Simulation summary

MgZr2Ru5Si2 [P4/mbm, No. 127]; r2SCAN; formation enthalpy: -0.6 eV/atom
LiRhS4 [P21/c, No. 14]; r2SCAN; formation enthalpy: -0.7 eV/atom
TaZn12 [I4/mmm]; r2SCAN; formation enthalpy: 0.0 eV/atom
Ta3Mo3B4 [Amm2, No. 38]; r2SCAN; formation enthalpy: -0.7 eV/atom
Cs2LiAlAs2 [Ibam, No. 72]; r2SCAN+rVV10; formation enthalpy: -0.8 eV/atom
Zr8Fe2Ni [C2/m, No. 12]; r2SCAN; formation enthalpy: 0.0 eV/atom
ZnV3O8 [P21/m, No. 11]; r2SCAN+U; formation enthalpy: -2.2 eV/atom
CrIr3 [P63/mmc]; r2SCAN; formation enthalpy: -0.2 eV/atom
Cs3KZn2H8 [P-3m1, No. 164]; r2SCAN; formation enthalpy: -0.3 eV/atom
Ac2ZnCrO6 [P4/mmm, No. 123]; r2SCAN+U; formation enthalpy: -2.9 eV/atom
ScNbCoRu [P4mm, No. 99]; r2SCAN; formation enthalpy: -0.4 eV/atom
CdP2O6 [Pbca, No. 61]; r2SCAN; formation enthalpy: -2.2 eV/atom
RbNaHfBr6 [P-31c]; r2SCAN+rVV10; formation enthalpy: -1.7 eV/atom
Ba3SiAs4 [Pnma, No. 62]; r2SCAN+rVV10; formation enthalpy: -1.1 eV/atom
Sc2ZrN2 [R-3m]; r2SCAN; formation enthalpy: -1.7 eV/atom
Y5Pd2Au [I4/mcm, No. 140]; r2SCAN; formation enthalpy: -0.7 eV/atom